Simulation summary

Na2Be2GeSe (space group Pmm2) by r2SCAN+rVV10 → magnetic moment 0.00 μB/atom
NbReO4Cl4 (space group Amm2) by r2SCAN+rVV10 → magnetic moment 0.00 μB/atom
HfTiAs (space group I4/mmm) by r²SCAN → magnetic moment 0.00 μB/atom
Zr2Ta3Si4 (space group P21/c) by r²SCAN → magnetic moment 0.00 μB/atom
CoSi2 (space group I41/acd) by r²SCAN → magnetic moment 0.00 μB/atom
Rh2Pt (space group Fddd) by GGA-PBEsol → magnetic moment 0.00 μB/atom
Ba6PtI10 (space group P-1) by r2SCAN+rVV10 → magnetic moment 0.00 μB/atom
Rb2Pt3O8 (space group Pmma) by r2SCAN+rVV10 (remark: the magnetic order is undecided) → magnetic moment 0.00 μB/atom